First-principles data

Task: estimate the r²SCAN result for Mn2OF2 [Cc].
Answer: density 4.39 g/cm3, E_compound − E_competing phases 48 meV/atom and E_coh per atom 4.66 eV atom⁻¹

Task: estimate the PBE result for Os₂MnSi [Fm-3m, No. 225].
Answer: maximum atomic magnetic moment μ_max 2.79 Bohr magnetons, magnetic polarization J 0.00 T, absolute DOS spin polarization at EF 0.0 % and energy by which FM order is favored over the best competing order -32 meV per magnetic atom